Computed values

1. CuSiAsS (R3m): GW (G₀W₀@r2SCAN) theoretical Eg^dir 1.37 eV, theoretical band gap with SOC 1.11 eV, theoretical Eg^dir (with SOC) 1.37 eV
2. EuPt2Si2 (I4/mmm, No. 139): r2SCAN+U ΘCW 2.9 K